Computed values

HSE06 on r2SCAN geometries gives an O atom (bonded to 2 Ga and 1 Zn; to 2 Ga and 2 Zn without the defect; 2.74 Å from the defect) at an O vacancy holding two H (charge 0; as two H on metals; the missing O was bonded to 1 In and 2 Ga; nearest metals Ga at 2.0 Å, Ga at 2.0 Å, In at 2.4 Å, Zn at 2.9 Å and Zn at 3.0 Å) in a-InGaZnO4 (remark: such values missed their lab check; a learned potential made the glass) a quadrupole coupling C_Q of ¹⁷O of 3.68 MHz.